| Compound | Space group | Theory | Result |
|---|---|---|---|
| L10 PtNi | - | r2SCAN | states at the Fermi level 1.01 per eV per atom |
| AgCeFrS3 | Cmcm, no. 63 | HSE06 | theoretical least direct gap 2.00 eV; theoretical band gap with spin-orbit coupling 1.68 eV; theoretical least direct gap with spin-orbit coupling 1.85 eV |
| C13H10Cl2O3S | P-1, no. 2 | r²SCAN+rVV10 | volume 11.0 Å³/atom |
| Am2Mn3Sb4S12 | C2/m, no. 12 | r2SCAN | band centre from the Fermi level (filled shells, Sb 5s) -8.57 eV; electrons per atom (filled shells, Sb 5p) 2.3; electrons per atom (filled shells, S 3p) 4.7; band centre from the Fermi level (filled shells, S 3p) -3.24 eV |
| Sn2CdMgP4 | I-4, no. 82 | GW (G0W0 from r²SCAN) | theoretical band gap 1.78 eV |
| Y4SnSb2 | I-42d | r²SCAN+rVV10 | nearest neighbours (Y–Sb) 3.07 Å; nearest neighbours (Y–Sn) 3.07 Å |
| Pb2NaCl5 | Cmcm, no. 63 | r²SCAN+rVV10 | energy of formation -1.54 eV/atom |
| Cu2Sb3 | R-3c, no. 167 | r2SCAN | states at the Fermi level 0.37 per eV per atom |